{"compound": "ordered Nb3Mo0.25W0.75", "space_group": "No. 139", "method": "PBEsol+DMFT", "max. long-lived d moment (PM state) [μ_B]": 0.123, "largest unscreened (instantaneous) d-shell local moment [μ_B]": 1.766, "m*/m_band": 1.092}